Within DD-r2SCAN, the Ga-H pair (Ga_Si–H_i) in α-quartz SiO2 (No. 154) (N↑ − N↓ equivalent to 1 μB at q = -1 and 0 μB at q = -2, higher-lying local minimum at q = -1) (remark: one charge is never the lowest (negative U); the pair isn't bound at some charges; one vibration describes it poorly; such barriers missed their lab check, and real ones can be far lower) is found to have an Eb,n (classical, CC diagram, q = -1 before capture) of 0.03 eV and a non-radiative electron-capture barrier by Marcus theory, starting from charge state -1 of 0.01 eV.

Within r2SCAN+rVV10, N2O on amorphous InGaZnO4 with 6.9 OH/nm² (undissociated, 0.86 molecules/nm²) (remark: one small patch, and a learned potential made the glass; the surface is metastable, as it has a lower form) is found to have a net QTAIM charge of the adsorbate of -0.02 e and a vacuum level shift upon adsorption of -0.14 eV.

Within DFT-HSE06, NH2 on S's site in free-standing monolayer 2H-MoS2 (remark: a charge is only barely stable; such values missed their lab check) is found to have a charge-state transition level (-/0) referenced to the VBM of 2.21 eV, a charge-state transition level (-/0) under the CBM of 0.01 eV and a charge-state transition energy E(0/-1) on the absolute vacuum scale of -4.16 eV.

The H-H pair (H_i–H_i) in monoclinic ZrO2 (No. 14) (charge -1, spin 1/2, about C1 symmetry, nucleus: Zr with 7 O at 2.08 to 2.26 Å, 3.24 Å from the atom with the most spin) was studied in DFT-HSE06 (remark: not checked against measurements; this charge is never the stable one), where its e²qQ/h (⁹¹Zr) equals -13.6 MHz and its asymmetry parameter of the electric-field-gradient (EFG) tensor equals 0.11.